{"compound": "adsorbate-free Ru(0001)", "system": "Cl atom (bonded to 3 Ru of the surface; one of 2 alike) of the adsorbed product of the step MoO2Cl* → MoO2* + Cl* (earlier: MoO2Cl2 dissociates at its bond to Cl), coverage 0.99 per nm²", "method": "RPBE ΔSCF on r²SCAN+rVV10 geometries", "remark": "not checked against measurements; the product may have lower forms", "Cl 2p3/2 BE shift (after adding the work function of the surface without adsorbates, reference: Cl attached to Mo in MoO2Cl2 vapor) [eV]": -2.71}
{"compound": "non-crystalline HfO2 carrying 6.7 OH per nm² of surface", "system": "C atom (bonded to 3 H and Al; C-Al 1.95 Å) of intact adsorbed AlMe2Cl, coverage 0.84 per nm²", "method": "PBEsol ΔSCF on r²SCAN+rVV10 geometries", "remark": "its lab check passed, but had no case like this; one small patch, and a learned potential made the glass", "binding energy Eb of the carbon 1s level with respect to the vacuum level of the surface without adsorbates (calibrated to one measured line) [eV]": 287.53}